Simulation summary

- BN (F-43m), vacancy of B next to a vacancy of N, charge +1, spin 1/2, about Cs symmetry, nucleus: B with 4 N at 1.50 to 1.60 Å, 3.04 Å from the atom with the most spin, mean of 2 alike: r2SCAN on HSE06 geometries (remark: in a test radical the isotropic part was over 25% off the all-electron value) isotropic ¹¹B hyperfine coupling a -4.51 MHz, axial ¹¹B hyperfine coupling b (A∥ = a + 2b) 0.66 MHz